compound, symmetry, system, method, result
Mo1 Ti1, Cmmm, -, PET-OMat-S (machine-learned potential), mean atomic volume 16 Å^3/atom
double perovskite LiSr2ReO6, Fm-3m, "+3% uniaxial strain along [111], other dimensions held", r2SCAN+SOC, mh* (harmonic average over directions) 1.775 m₀; elastic strain energy 6.435 meV per atom; uniaxial stress (tension positive) 5.475 GPa